First-principles data

Mg substituting for Al at the 180° domain wall on (213̄0) in wurtzite AlN, IDB* inversion domain boundary, kinks every 2½ unit cells, wall step by motion of these kinks, defect charge -1, 1 defect per 82 Å² of wall by LDA on r2SCAN+rVV10 geometries (remark: not checked against measurements) => pristine-wall migration barrier for the same area of wall 0.976 eV
Y in place of Zr paired with a vacancy of O at the 180° domain wall on (010) in polar orthorhombic (Pca21) ZrO2, with the tetragonal pattern reversed and the polar layers in register, which is locally Pbca, charge +1, defect at (0, 0, 0) and (-0.25, -0.25, 0.25) of the non-polar parent's cell, 3-fold O site, one defect per 54 Å² of wall, wall moving with oxygen crossing the cation plane by HSE06 on r2SCAN+rVV10 geometries (remark: not checked against measurements) => pristine-wall migration barrier for the same area of wall 0.768 eV
yttrium substituted for hafnium and complexed with one oxygen vacancy at the head-to-tail 90° (011) domain boundary in orthorhombic HfO₂ (space group Pca21), a twin that exchanges b and c, by the operation (a,c,b), charge +1, defect at (0.5, 0, 0.5) and (0.25, -0.25, 0.75) of the non-polar parent's cell, 3-fold O site, one defect per 74 Å² of wall, wall moving with oxygen staying in its cation tetrahedron by r2SCAN+rVV10 (remark: not checked against measurements) => pristine-wall migration barrier for the same area of wall 0.069 eV
C substituting for N at the 180° domain wall on (213̄0) in wurtzite AlN, IDB* inversion domain boundary, kinks every 2½ unit cells, wall step by motion of these kinks, defect charge -1, 1 defect per 123 Å² of wall by LDA on r2SCAN+rVV10 geometries (remark: not checked against measurements) => pristine-wall migration barrier for the same area of wall 1.448 eV
Si substituting for Zr at the 180° domain wall on (010) in ferroelectric orthorhombic (Pca2_1) ZrO₂, defect of charge 0 at (0, 0, 0) in paraelectric parent coordinates, one per 54 Å² of wall, tetragonal pattern unreversed, polar layers unshifted, oxygen staying within its cation tetrahedron as the wall advances by r2SCAN on r2SCAN+rVV10 geometries (remark: not checked against measurements) => pristine-wall migration barrier for the same area of wall 0.056 eV
V_O at the 180° (100) domain wall in orthorhombic Pca2_1 ZrO₂, with the tetragonal pattern reversed and the polar layers in register, charge 0, defect at (0.25, 0.75, 0.25) of the non-polar parent's cell, 3-fold O site, one defect per 51 Å² of wall, wall moving with oxygen crossing the cation plane by r2SCAN+rVV10 (remark: not checked against measurements) => pristine-wall migration barrier for the same area of wall 0.077 eV
H substituting for O at the 180° domain wall on (010) in ferroelectric orthorhombic (Pca2_1) Hf₀.₅Zr₀.₅O₂, with tetragonal displacements inverted across the wall and no slip of the polar layers, giving local Pbca order, alternating cation planes normal to c, charge state +1, 3-fold coordinated oxygen site at (0.25, 0.75, 0.25) in reduced coordinates of the nonpolar parent, 53 Å² of wall per defect, wall motion taking oxygen across the cation plane by LDA on r2SCAN+rVV10 geometries (remark: not checked against measurements) => pristine-wall migration barrier for the same area of wall 0.766 eV
Gd substituting for Hf at the 180° domain wall on (100) in ferroelectric orthorhombic (Pca2_1) Hf₀.₅Zr₀.₅O₂, wall preserving the tetragonal pattern and polar-layer registry, alternating cation layers stacked along c, defect of charge -1 at (0, 0, 0) in the nonpolar parent cell, one per 51 Å² of wall, oxygen shifting only within its metal tetrahedron as the wall advances by PBEsol on r2SCAN+rVV10 geometries (remark: not checked against measurements; depends on the cell's width) => pristine-wall migration barrier for the same area of wall 0.294 eV
La substituting for Hf at the 180° domain wall on (010) in ferroelectric orthorhombic (Pca2_1) HfO₂, defect of charge -1 at (0, 0, 0) in paraelectric parent coordinates, one per 106 Å² of wall, tetragonal pattern unreversed, polar layers unshifted, oxygen staying within its cation tetrahedron as the wall advances by r2SCAN+rVV10 (remark: not checked against measurements) => pristine-wall migration barrier for the same area of wall 0.523 eV
V_O at the 180° (010) domain wall in orthorhombic Pca2_1 HfO₂, defect of charge +1 at the 4-coordinated O site (0.25, 0.25, 0.25) in paraelectric parent coordinates, one per 53 Å² of Pbca-like wall, tetragonal pattern inverted, polar layers unshifted, oxygen traversing the cation plane as the wall advances by PBEsol on r2SCAN+rVV10 geometries (remark: not checked against measurements) => pristine-wall migration barrier for the same area of wall 0.806 eV
B_Al–O_N complex at the 180° domain wall lying in the (112̄0) plane of wurtzite AlN, armchair inversion domain wall kept flat as it moves, net defect charge +1, positions (0.333, 0.667, 0) and (-0.333, 0.333, 0) in the non-polar parent unit cell, 107 Å² of wall per defect pair by PBEsol on r2SCAN+rVV10 geometries (remark: not checked against measurements) => pristine-wall migration barrier for the same area of wall 1.873 eV
H substituting for O at the 180° domain wall on (010) in ferroelectric orthorhombic (Pca2_1) HfO₂, tetragonal order retained and polar layers in registry across the DW, defect charge +1, site (0.25, 0.75, 0.25) of the nonpolar reference cell, O site coordination 3, 1 defect/53 Å² of DW, DW propagation by intra-tetrahedral O displacement by LDA on r2SCAN+rVV10 geometries (remark: not checked against measurements) => pristine-wall migration barrier for the same area of wall 0.191 eV
N substituting for O at the 180° domain wall on (010) in ferroelectric orthorhombic (Pca2_1) HfO₂, defect of charge -1 at the 3-coordinated O site (0.25, 0.75, 0.25) in paraelectric parent coordinates, one per 53 Å² of Pbca-like wall, tetragonal pattern inverted, polar layers unshifted, oxygen traversing the cation plane as the wall advances by PBEsol on r2SCAN+rVV10 geometries (remark: not checked against measurements) => pristine-wall migration barrier for the same area of wall 0.806 eV
vacancy of O at the 180° domain wall on (11-20) in R3c LiNbO3, Y-type wall, q = +2, defect at (0.625, 0.875, 0.25) in the rhombohedral cell of the paraelectric parent, 82 Å² of wall per defect by LDA on r2SCAN+rVV10 geometries (remark: not checked against measurements) => pristine-wall migration barrier for the same area of wall 0.141 eV
Sc in place of Al paired with a vacancy of N at the 180° domain wall on (10-10) in wurtzite AlN, the zigzag inversion boundary IDB*, charge +1, defect at (0.333, 0.667, 0) and (0.667, 0.333, 0) of the non-polar parent's cell, one defect per 93 Å² of wall, wall moving held flat by PBEsol on r2SCAN+rVV10 geometries (remark: not checked against measurements) => pristine-wall migration barrier for the same area of wall 2.868 eV
Fe in place of Ti paired with a vacancy of O at the head-to-tail 90° domain wall on (101) in tetragonal PbTiO3, charge +1, defect at (0.5, 0.5, 0.5) and (0.5, 0, 0.5) of the non-polar parent's cell, one defect per 89 Å² of wall by r2SCAN on r2SCAN+rVV10 geometries (remark: not checked against measurements; a lower bound) => pristine-wall migration barrier for the same area of wall 0.047 eV